Computed values

At the r2SCAN+rVV10 level, an isolated Pt adatom on Cu(111) shows an adatom–Cu bond length (shortest) at the lowest-barrier diffusion transition state of 2.38 Å, a Δz from the clean surface's topmost atom, at the saddle point of the hop with the lowest activation energy of 1.85 Å, an atoms-in-molecules (AIM) charge at the saddle point of the minimum-barrier hop of -0.48 e and an abs(μ_spin) on the adatom (Hirshfeld, easiest-hop saddle) of 0.00 μ_B.